Simulation summary

r2SCAN+rVV10 gives Tm3As2S3 (I4/mmm, No. 139) a mass per unit volume of 7.61 g/cm^3 and a N(EF) of 0.153 per eV per atom. DFT (PBEsol) predicts that FeCoNi2 (P4/mmm) has a phonon-limited electrical resistivity at 300 K in the lowest-resistivity direction of 2.07 μΩ·cm, an average transport spin polarization P (phonon scattering only) of 91 %, a magnitude of the average transport spin polarization (electron–phonon scattering only) of 91 % and a max. current spin polarization P_max over all directions (e–ph scattering only) of 94 %.